1. ε-tricopper antimonide, (001) face: r²SCAN work function φ 4.56 eV
2. Ga4AsP3 [No. 215]: r2SCAN+rVV10 formation energy from the elements -0.49 eV per atom
3. Ag2BiBrF4 [No. 12], (11-2) face: r²SCAN surface energy 0.39 J/m^2
4. Cs5AgP2 [No. 194]: r2SCAN+rVV10 mass density 4.35 g cm⁻³, E_hull (compound itself excluded from the hull) -2 meV per atom, cohesive energy Ec 2.17 eV per atom
5. BiNb3O10 [No. 70]: r²SCAN average volume per atom 13.7 Å^3/atom
6. Ca3Ga2Te2O12 [I-42d], (001) surface: r²SCAN (remark: may be polar) surface energy 1.19 J/m^2
7. Be2TeO5 [No. 15]: r²SCAN mass density 4.80 g cm⁻³, E_hull (compound itself excluded from the hull) 137 meV per atom, cohesive energy Ec 4.87 eV per atom
8. Sc3C2 [No. 156], (11-20) face: r²SCAN surface energy 1.88 J/m^2
9. Ca2Th3Ge3C [P63/mcm], (0001) surface: r²SCAN work function φ 2.75 eV
10. Na3Li4SrAg2Mg2Te8 [No. 5]: r²SCAN bulk modulus B 28 GPa
11. Bi4Nb4O15Cl2 [No. 2]: r2SCAN+D4 mass density 6.74 g cm⁻³, E_hull (compound itself excluded from the hull) 21 meV per atom
12. LaCu3Se3 [No. 62], (001) face: r2SCAN+rVV10 surface energy 0.76 J/m^2